amorphous Ga-Zn mixed oxide with a molar Ga-to-Zn ratio of 2:1, Ga atom (with a share of the trapped electrons; neighbours O at 1.86, 1.86 and 1.97 Å; nearest metal Ga at 2.57 Å; 1.44 Å from the defect) at an O vacancy (charge 0; the missing O was bonded to 2 Ga and 1 Zn; nearest metals Ga at 1.4 Å, Zn at 1.7 Å, Ga at 1.8 Å, Zn at 3.3 Å and Ga at 3.5 Å) by LAK on r2SCAN geometries (remark: such values missed their lab check; a learned potential made the glass; the sign means little, as η is near 1) -> quadrupole coupling C_Q of ⁷¹Ga -20.8 MHz, field-gradient asymmetry η 0.98
amorphous InGaZnO_x (In/Ga/Zn molar ratio 1/4/1), Ga atom (bonded to 4 O; 3.80 Å from the defect) at interstitial H (charge -1; as H on metal; nearest metals In at 1.7 Å, Ga at 2.6 Å, In at 2.7 Å, Ga at 2.8 Å and Zn at 2.8 Å) by HSE06 on r2SCAN geometries (remark: such values missed their lab check; a learned potential made the glass; usually not the lowest form at this charge) -> quadrupole coupling C_Q of ⁷¹Ga -13.1 MHz
amorphous-phase Ga$_2$O$_3$, Ga atom (bonded to 4 O; 1.63 Å from the defect) at an O vacancy (charge +2; the missing O was bonded to 3 Ga; nearest metals Ga at 1.6 Å, Ga at 2.5 Å, Ga at 2.7 Å, Ga at 3.2 Å and Ga at 3.3 Å) by LAK on r2SCAN geometries (remark: such values missed their lab check; a learned potential made the glass) -> quadrupole coupling C_Q of ⁷¹Ga 21.7 MHz
amorphous In-Ga mixed oxide with a molar In-to-Ga ratio of 1:5, Ga atom (bonded to 4 O; to 5 O without the defect; 3.96 Å from the defect) at an O vacancy holding one H (charge -1; as H on metal; the missing O was bonded to 1 In and 2 Ga; nearest metals Ga at 1.3 Å, Ga at 2.0 Å, In at 2.2 Å, Ga at 3.5 Å and Ga at 3.6 Å) by HSE06 on r2SCAN geometries (remark: such values missed their lab check; a learned potential made the glass; metals trap two of the electrons, and in HSE06 such forms are almost never as stable as charge +1; the sign means little, as η is near 1) -> quadrupole coupling C_Q of ⁷¹Ga -18.5 MHz